Simulation summary

| formula | case | functional | remark | result |
|---|---|---|---|---|
| Si₃₂P₄O₇₄ supercell representing PSG with Si/P = 8 | reaction P-O + HF → P-F + H-O of one molecule with one P-O bond, at one 1.56 Å bond picked as typical, with the attacked P bonded to 4 O, and the leaving O to 1 P and 1 Si at an angle of 143° to the bond | transition-state theory on r2SCAN+rVV10 | not checked against measurements; the glass is a bond-switching model; other bonds change too; the highest of 3 saddles; the H passes by way of another atom; a higher saddle may lie on the way; no tunnelling or back reaction | log10(A/s⁻¹) at 900 °C (ZPE term included in A) 11.8 |
| Zn₂SiO₄ (amorphous) | reaction Si-O + H2O → Si-OH + H-O of one molecule with one Si-O bond, at one 1.62 Å bond picked for a low transition state, with the attacked Si bonded to 4 O, and the leaving O to 1 Si and 2 Zn at angles of 95° and 142° to the bond | transition-state theory on r2SCAN+rVV10 | not checked against measurements; a learned potential made the glass; other bonds change too; includes the molecule's move from another atom, where it may react more easily; rough, as the saddle's unstable mode wasn't resolved; the attacked bond doesn't fully break; no tunnelling or back reaction | log10(A/s⁻¹) at 25 °C (ZPE term included in A) 13.0; log10(A/s⁻¹) at 400 °C (ZPE term included in A) 12.9; log10(A/s⁻¹) at 900 °C (ZPE term included in A) 12.9 |
| amorphous SiO2 with one OH group to six Si (modelled as Si36O75H6) | reaction Si-O + HF → Si-F + H-O of one molecule with one Si-O bond, at one 1.62 Å bond picked as typical, with the attacked Si bonded to 4 O, and the leaving O to 2 Si at an angle of 131° to the bond | transition-state theory on r2SCAN+rVV10 | not checked against measurements; the glass is a bond-switching model; the attacked bond doesn't fully break; no tunnelling or back reaction | log10(A/s⁻¹) at 25 °C (ZPE term included in A) 14.0; lg k at 400 °C (rate constant k in s⁻¹, reactant molecule already beside the bond) 8.0; log10 of the number of reactions per bond per second at 400 °C when equilibrated with the gas at 1 bar -1.3; log10(A/s⁻¹) at 400 °C (ZPE term included in A) 13.3; lg k at 900 °C (rate constant k in s⁻¹, reactant molecule already beside the bond) 10.1; log10 of the number of reactions per bond per second at 900 °C when equilibrated with the gas at 1 bar 1.6 |
| amorphous SiOCN with 11% H (modelled as Si40O40N18C10H14) | reaction Si-C + NH3 → Si-NH2 + H-C of one molecule with one Si-C bond, at one 1.84 Å bond picked as typical, with the attacked Si bonded to 1 O and 3 C, and the leaving C to 2 H and 2 Si at angles of 105°, 109° and 114° to the bond | transition-state theory on r2SCAN+rVV10 | not checked against measurements; the glass is a bond-switching model; other bonds change too; includes the molecule's move from another atom, where it may react more easily; no tunnelling or back reaction | log10(A/s⁻¹) at 25 °C (ZPE term included in A) 15.4; lg k at 400 °C (rate constant k in s⁻¹, reactant molecule already beside the bond) -9.5; log10(A/s⁻¹) at 400 °C (ZPE term included in A) 14.0; lg k at 900 °C (rate constant k in s⁻¹, reactant molecule already beside the bond) 0.1; log10(A/s⁻¹) at 900 °C (ZPE term included in A) 13.7 |
| Si₂₇C₁₈O₄₅H₅₄ model of porous organosilicate glass (SiCOH) with two methyls for every three silicon atoms | reaction Si-CH3 + HF → Si-F + CH4 of one molecule with one Si-CH3 bond, at one 1.84 Å bond picked for a low transition state, with the attacked Si bonded to O at 1.62, O at 1.62, O at 1.63 and C at 1.84 Å, and the leaving C to H at 1.09, H at 1.10, H at 1.10 and Si at 1.84 Å at angles of 110°, 111° and 111° to the bond | transition-state theory on r2SCAN+rVV10 | not checked against measurements; the glass is a bond-switching model; no tunnelling or back reaction | log10(A/s⁻¹) at 25 °C (ZPE term included in A) 13.6; lg k at 400 °C (rate constant k in s⁻¹, reactant molecule already beside the bond) 0.0; log10 of the number of reactions per bond per second at 400 °C when equilibrated with the gas at 1 bar -3.7; log10(A/s⁻¹) at 400 °C (ZPE term included in A) 12.9; lg k at 900 °C (rate constant k in s⁻¹, reactant molecule already beside the bond) 5.2; log10 of the number of reactions per bond per second at 900 °C when equilibrated with the gas at 1 bar 0.4 |
| H-free amorphous silicon oxycarbide with 9 at.% C (Si₄₂C₁₀O₆₄ model) | reaction Si-O + H2O → Si-OH + H-O of one molecule with one Si-O bond, at one 1.68 Å bond picked for a low transition state and for a low product, with the attacked Si bonded to 3 O and 1 C, and the leaving O to 2 Si at an angle of 125° to the bond | transition-state theory on r2SCAN+rVV10 | not checked against measurements; the glass is a bond-switching model; no tunnelling or back reaction | log10(A/s⁻¹) at 900 °C (ZPE term included in A) 11.0 |
| low-density amorphous SiO₂ | reaction Si-O + HF → Si-F + H-O of one molecule with one Si-O bond, at one 1.62 Å bond picked for a low transition state, with the attacked Si bonded to 4 O, and the leaving O to 2 Si at an angle of 129° to the bond | transition-state theory on r2SCAN+rVV10 | not checked against measurements; the glass is a bond-switching model; the attacked bond doesn't fully break; no tunnelling or back reaction | log10(A/s⁻¹) at 25 °C (ZPE term included in A) 12.9; lg k at 400 °C (rate constant k in s⁻¹, reactant molecule already beside the bond) 6.7; log10 of the number of reactions per bond per second at 400 °C when equilibrated with the gas at 1 bar 2.9; log10(A/s⁻¹) at 400 °C (ZPE term included in A) 12.0; lg k at 900 °C (rate constant k in s⁻¹, reactant molecule already beside the bond) 8.7; log10 of the number of reactions per bond per second at 900 °C when equilibrated with the gas at 1 bar 4.1 |
| a-SiOₓ (x = 1.5, Si₄₄O₆₆ model) | reaction Si-Si + HF → Si-F + H-Si of one molecule with one Si-Si bond, at one 2.34 Å bond picked as typical, with the attacked Si bonded to 2 O and 2 Si, and the leaving Si to 4 Si at angles of 96°, 97° and 104° to the bond | transition-state theory on r2SCAN+rVV10 | not checked against measurements; the glass is a bond-switching model; other bonds change too; no tunnelling or back reaction | log10(A/s⁻¹) at 900 °C (ZPE term included in A) 14.1 |
| borophosphosilicate glass (BPSG) with 3 B and 2 P atoms per 14 Si atoms (Si₂₈B₆P₄O₇₅ cell) | reaction Si-O + HF → Si-F + H-O of one molecule with one Si-O bond, at one 1.61 Å bond picked as typical, with the attacked Si bonded to 4 O, and the leaving O to 2 Si at an angle of 150° to the bond | transition-state theory on r2SCAN+rVV10 | not checked against measurements; the glass is a bond-switching model; no tunnelling or back reaction | log10(A/s⁻¹) at 900 °C (ZPE term included in A) 11.7 |
| carbon-doped oxide (SiCOH) with one CH3 per Si (amorphous Si₂₂C₂₂O₃₃H₆₆ model) | reaction Si-O + HBr → Si-Br + H-O of one molecule with one Si-O bond, at one 1.63 Å bond picked as typical, with the attacked Si bonded to 3 O and 1 C, and the leaving O to 2 Si at an angle of 130° to the bond | transition-state theory on r2SCAN+rVV10 | not checked against measurements; the glass is a bond-switching model; rough, as the saddle's unstable mode wasn't resolved; no tunnelling or back reaction | log10(A/s⁻¹) at 25 °C (ZPE term included in A) 10.8; lg k at 400 °C (rate constant k in s⁻¹, reactant molecule already beside the bond) 0.6; log10 of the number of reactions per bond per second at 400 °C when equilibrated with the gas at 1 bar -4.6; log10(A/s⁻¹) at 400 °C (ZPE term included in A) 11.5; lg k at 900 °C (rate constant k in s⁻¹, reactant molecule already beside the bond) 5.5; log10 of the number of reactions per bond per second at 900 °C when equilibrated with the gas at 1 bar -0.4 |
| hydrogenated amorphous silicon nitride (a-SiN:H, 20 at.% H, Si₄₄N₆₂H₂₆ supercell) | reaction Si-N + H2 → Si-H + H-N of one molecule with one Si-N bond, at one 1.71 Å bond picked as typical, with the attacked Si bonded to 4 N, and the leaving N to 3 Si at angles of 117° and 126° to the bond | transition-state theory on r2SCAN+rVV10 | not checked against measurements; the glass is a bond-switching model; the attacked bond doesn't fully break; no tunnelling or back reaction | log10(A/s⁻¹) at 900 °C (ZPE term included in A) 11.8 |
| amorphous SiCN:H with a hydrogen content of 39 at.% (simulation cell Si₃₆N₂₂C₂₈H₅₄) | reaction Si-CH3 + HCl → Si-Cl + CH4 of one molecule with one Si-CH3 bond, at one 1.87 Å bond picked as typical, with the attacked Si bonded to 1 H and 3 C, and the leaving C to 3 H and 1 Si at angles of 105°, 113° and 114° to the bond | transition-state theory on r2SCAN+rVV10 | not checked against measurements; the glass is a bond-switching model; the highest of 2 saddles; a higher saddle may lie on the way; no tunnelling or back reaction | log10(A/s⁻¹) at 25 °C (ZPE term included in A) 13.4; lg k at 400 °C (rate constant k in s⁻¹, reactant molecule already beside the bond) 1.3; log10 of the number of reactions per bond per second at 400 °C when equilibrated with the gas at 1 bar -1.6; log10(A/s⁻¹) at 400 °C (ZPE term included in A) 13.3; lg k at 900 °C (rate constant k in s⁻¹, reactant molecule already beside the bond) 6.4; log10 of the number of reactions per bond per second at 900 °C when equilibrated with the gas at 1 bar 1.8 |
| hydrogenated amorphous silicon carbide (SiC:H) with 42% H (modelled as Si40C44H60) | reaction Si-CH3 + H2O → Si-OH + CH4 of one molecule with one Si-CH3 bond, at one 1.88 Å bond picked as typical, with the attacked Si bonded to 4 C, and the leaving C to 3 H and 1 Si at angles of 106°, 108° and 120° to the bond | transition-state theory on r2SCAN+rVV10 | not checked against measurements; the glass is a bond-switching model; no tunnelling or back reaction | log10(A/s⁻¹) at 25 °C (ZPE term included in A) 14.5; lg k at 400 °C (rate constant k in s⁻¹, reactant molecule already beside the bond) -5.1; log10 of the number of reactions per bond per second at 400 °C when equilibrated with the gas at 1 bar -10.7; log10(A/s⁻¹) at 400 °C (ZPE term included in A) 13.3; lg k at 900 °C (rate constant k in s⁻¹, reactant molecule already beside the bond) 2.4; log10 of the number of reactions per bond per second at 900 °C when equilibrated with the gas at 1 bar -3.7 |
| GeS₂ (amorphous) | reaction Ge-S + HF → Ge-F + H-S of one molecule with one Ge-S bond, at one 2.35 Å bond picked for a low transition state, with the attacked Ge bonded to 2 S, and the leaving S to 2 Ge at an angle of 83° to the bond | transition-state theory on r2SCAN+rVV10 | not checked against measurements; a learned potential made the glass; the attacked bond doesn't fully break; no tunnelling or back reaction | log10(A/s⁻¹) at 25 °C (ZPE term included in A) 14.2; lg k at 400 °C (rate constant k in s⁻¹, reactant molecule already beside the bond) 10.9; log10 of the number of reactions per bond per second at 400 °C when equilibrated with the gas at 1 bar 6.1; log10(A/s⁻¹) at 400 °C (ZPE term included in A) 13.2; lg k at 900 °C (rate constant k in s⁻¹, reactant molecule already beside the bond) 11.6; log10 of the number of reactions per bond per second at 900 °C when equilibrated with the gas at 1 bar 6.1 |
| Ta₂O₅ (amorphous) | reaction Ta-O + HF → Ta-F + H-O of one molecule with one Ta-O bond, at one 1.84 Å bond picked as typical, with the attacked Ta bonded to 6 O, and the leaving O to 2 Ta at an angle of 145° to the bond | transition-state theory on r2SCAN+rVV10 | not checked against measurements; a learned potential made the glass; other bonds change too; the attacked bond doesn't fully break; a higher saddle may lie on the way; no tunnelling or back reaction | log10(A/s⁻¹) at 25 °C (ZPE term included in A) 12.9; log10(A/s⁻¹) at 400 °C (ZPE term included in A) 12.4; log10(A/s⁻¹) at 900 °C (ZPE term included in A) 12.2 |
| As₂Se₃ (amorphous) | reaction As-Se + H2O → As-OH + H-Se of one molecule with one As-Se bond, at one 2.5 Å bond picked as typical, with the attacked As bonded to 3 Se, and the leaving Se to 2 As at an angle of 88° to the bond | transition-state theory on r2SCAN+rVV10 | not checked against measurements; a learned potential made the glass; the attacked bond doesn't fully break; no tunnelling or back reaction | log10(A/s⁻¹) at 900 °C (ZPE term included in A) 12.9 |